Simulation summary

formula; space group; theory; remark; result; measured
IrNi3Hf4; Pm, No. 6; DFT-r2SCAN; -; "electrons per atom (filled shells, Hf 5d) 3.1; band centre from the Fermi level (filled shells, Hf 5d) -2.64 eV; electrons per atom (filled shells, Ni 3d) 8.8; band centre from the Fermi level (filled shells, Ni 3d) -2.32 eV; electrons per atom (filled shells, Ir 5d) 8.0; band centre from the Fermi level (filled shells, Ir 5d) -3.54 eV"; -
B-type Sm2O3; -; DFT-HSE06; 4f levels left out; calculated least direct gap 5.41 eV; Sm2O3 (B-form, C2/m): optical gap = 5.04 eV (film, 298 K, UV absorption edge)